Mg3Sc4Al (space group P4/mmm) / DFT (r2SCAN) / average DOS within approximately ±0.4 eV of the Fermi level 0.832 states/eV per atom
Pd₆S (space group P3̄1c), Pt_Pd defect, 1 of 36 replaced / DFT (PBEsol) / average DOS within approximately ±0.4 eV of the Fermi level 0.661 states/eV per atom
Mg₃Hf₂ZrNi₃ (space group Amm2) / r2SCAN+rVV10 / average DOS within approximately ±0.4 eV of the Fermi level 0.768 states/eV per atom / excess enthalpy over a mechanical mixture of P6̄2m MgZrNi and P6̄2m MgHfNi 0.151 meV/atom
A15 trimolybdenum silicide, Sn_Si defect, 1 of 8 replaced / SCAN+rVV10 / average DOS within approximately ±0.4 eV of the Fermi level 0.468 states/eV per atom
Y₃TiGa₁₂ (space group P4/mmm) / r2SCAN+SOC / average DOS within approximately ±0.4 eV of the Fermi level 0.393 states/eV per atom
AgCu₂Zn₃ (space group P4/mmm), neutral Va_Cu defect, supercell size: 24 atoms / DFT-LDA / average DOS within approximately ±0.4 eV of the Fermi level 0.262 states/eV per atom
Ra₂Sn (space group Fm3̄m) / DFT (PBEsol) / average DOS within approximately ±0.4 eV of the Fermi level 0.622 states/eV per atom
cobalt monoselenide (CoSe) (space group P3̄m1) / DFT-LDA / average DOS within approximately ±0.4 eV of the Fermi level 0.958 states/eV per atom